Q: What does DFT (PBE) give for Cu2InAlO4 in P-3m1, No. 164 (remark: doubtful)?
A: The hole eff. mass (directional harmonic avg.) is 3.498 m_e.